| crystal | symmetry | system | method | result |
|---|---|---|---|---|
| orthorhombic Nb5Ge | Cmmm | neutral missing Nb atom (site 2 of 3), 24-atom supercell | DFT (PBEsol) | density of states within about 0.4 eV of the Fermi level 0.924 states/eV per atom |
| orthorhombic NbWMo4 | Cmm2 | (010) surface, film 8.9 angstroms in thickness | r2SCAN meta-GGA | work function 4.60 eV |